Computed values

| Compound | Case | Functional | Remark | Bader charge of N (ground state) [e] | Bader charge of N (with the core hole, counting its charge) [e] |
|---|---|---|---|---|---|
| β-Si3N4(0001) with 6.0 NH2 and 6.0 NH per nm² | surface N atom (bonded to 2 H and Si, and to Zr of the adsorbate; 0.1 Å above the adsorbate-free surface's top heavy atom) beside the adsorbed product of the step N-Zr(NEtMe)3* + NH3 → N-Zr(NH2)(NEtMe)2* + HNEtMe (earlier: Zr(NEtMe)4 binds at N-H and loses NEtMe as HNEtMe), coverage 0.67 per nm² | r2SCAN on r2SCAN+rVV10 geometries | the product may have lower forms | -1.62 | -1.44 |